DFT results

crystal; system; method; remark; thermodynamic charge-state transition energy (+1/-1) from the valence band top of Si0.25Ge0.75 [eV]
interstitial H near the interface of SiO2 on relaxed Si0.25Ge0.75(001); 0.4 Å into the Si0.25Ge0.75 from interface 1, bonded to 2 Si at charge +1, bonded to 1 Si at charge -1; HISS; "one site in one model; its rebonding leaves an atom further out short of a bond; the same calculation in HSE06 missed its lab check"; 0.71